Calculated properties

Within rev-vdW-DF2, the band of the antisymmetric C-H stretch of CH3 bonded to Si (4 modes per cell) at the reacting site after the step O-H* + SiMe3(NC4H8) → O-SiMe2(NC4H8)* + CH4 on amorphous SiO2 surface with 4.1 OH groups per nm² (slab model with a cell area of 1.5 nm²) (remark: one small patch, and a learned potential made the glass; the product may have lower forms) is found to have an average bond length for the stretching mode of 1.102 angstrom.

The band of the Ga-O stretch of OH bonded to Ga (the higher in wavenumber of 2 such; one mode per cell) at the reacting site before the step O-H* + O-AlCl2* → (O)2AlCl* + HCl (earlier: AlCl3 monomer binds at O-H and loses Cl as HCl) on amorphous InGaZnO4 surface with 6.9 OH groups per nm² (slab model with a cell area of 1.2 nm²) was studied in r²SCAN+rVV10 (remark: one small patch, and a learned potential made the glass; other bonds also changed, which the equation doesn't show), where its average bond length for the stretching mode equals 1.793 angstrom and its longitudinal Cartesian force constant between the bonded atoms equals 19.6 eV/Å².

The band of the Hf-N stretch of N bonded to two C and Hf (mixed with the rock of CH3 bonded to C; 2 modes per cell) at the reacting site after the step Hf(NEtMe)4 → Hf(NEtMe)3* + NEtMe* on bare Si(100), with buckled dimers (p(2×2)) (1.2 nm² cell) was studied in r²SCAN+rVV10 (remark: the product may have lower forms), where its average bond length for the stretching mode equals 2.001 angstrom, its longitudinal Cartesian force constant between the bonded atoms equals 19.6 eV/Å² and its contribution of the assigned motion to the band equals 33 %.

Within rev-vdW-DF2, the band of the symmetric N-H stretch of hydrogen-bonded NH2 bonded to Hf and Si (one mode per cell) at the reacting site after the step N-H* + HfCl4 → N-HfCl3* + HCl on β-Si3N4(0001) with 6.0 NH2 and 6.0 NH per nm² (1.5 nm² cell) (remark: the product may have lower forms) is found to have an average bond length for the stretching mode of 1.031 angstrom.

The band of the O-H stretch of weakly hydrogen-bonded OH bonded to Hf and three Mg (the higher in wavenumber of 2 such; one mode per cell) at the reacting site after the step O-H* + Hf(NMe2)4 → O-Hf(NMe2)3* + HNMe2 on hydroxylated MgO(111), with 13.1 bridging OH per nm² (0.9 nm² cell) was studied in r²SCAN+rVV10 (remark: the product may have lower forms), where its average bond length for the stretching mode equals 0.963 angstrom, its longitudinal Cartesian force constant between the bonded atoms equals 48.4 eV/Å² and its d(H···O) equals 2.50 angstrom.

The band of the symmetric N-C stretch of CH3 bonded to N (one mode per cell) at the reacting site after the step O-H* + SiMe2(NMe2)2 → O-SiMe2(NMe2)* + HNMe2 on hydroxylated monoclinic HfO2(-111) with terminal and bridging OH densities of 2.3 and 2.3 nm⁻² respectively (slab model with a cell area of 1.3 nm²) was studied in rev-vdW-DF2 (remark: the product may have lower forms), where its average bond length for the stretching mode equals 1.491 angstrom.

Within PBEsol, the band of the symmetric C-H stretch of CH3 bonded to C (2 modes per cell) at the reacting site after the step AlMe2(OiPr) → AlMe(OiPr)* + Me* on adsorbate-free Mo(110) (slab model with a cell area of 1.1 nm²) (remark: the product may have lower forms) is found to have an average bond length for the stretching mode of 1.106 angstrom.

The band of the Al-O stretch of OH bonded to two Al (3 modes per cell) at the reacting site after the step O-H* + HfCl4 → O-HfCl3* + HCl on surface-hydroxylated α-Al2O3(0001) with bridge-bonded OH at an areal density of 15.3 nm⁻² (slab model with a cell area of 1.4 nm²) was studied in rev-vdW-DF2 (remark: the product may have lower forms), where its average bond length for the stretching mode equals 1.811 angstrom.

Within rev-vdW-DF2, the band of the antisymmetric C-H stretch of CH3 bonded to N (the 2nd highest in wavenumber of 3 such; 12 modes per cell) at the reacting site after the step Hf(NMe2)4 → Hf(NMe2)3* + NMe2* on bare GaN(10-10) surface (slab model with a cell area of 1.0 nm²) (remark: the product may have lower forms) is found to have an average bond length for the stretching mode of 1.106 angstrom.

Within r²SCAN+rVV10, the band of the antisymmetric C-H stretch of CH3 bonded to N (2 modes per cell) at the reacting site before the step NMe2* → MeN=CH2* + H* (earlier: NMe2 is adsorbed alone) on adsorbate-free Ru(0001) (slab model with a cell area of 1.0 nm²) is found to have an average bond length for the stretching mode of 1.098 angstrom and a longitudinal Cartesian force constant between the bonded atoms of 28.5 eV/Å².

Within r²SCAN+rVV10, the band of the symmetric W-O stretch of O bonded to C and two W (mixed with the Mo-C stretch of C bonded to Mo and O; 2 modes per cell) at the reacting site after the step Mo(CO)6 → Mo(CO)5* + CO* on adsorbate-free W(110) (slab model with a cell area of 1.1 nm²) (remark: the product may have lower forms) is found to have an average bond length for the stretching mode of 2.127 angstrom, a longitudinal Cartesian force constant between the bonded atoms of 8.3 eV/Å² and a contribution of the assigned motion to the band of 28 %.

Within r²SCAN+rVV10, the band of the antisymmetric Ru-C stretch of CH bonded to two C and Ru (mixed with the skeletal bend at CH bonded to two C and Ru; 2 modes per cell) at the reacting site after the step RuCp2 → Ru(C5H5)* + C5H5* on adsorbate-free Ir(111) (slab model with a cell area of 1.0 nm²) (remark: the product may have lower forms) is found to have an average bond length for the stretching mode of 2.234 angstrom, a longitudinal Cartesian force constant between the bonded atoms of 4.1 eV/Å² and a contribution of the assigned motion to the band of 65 %.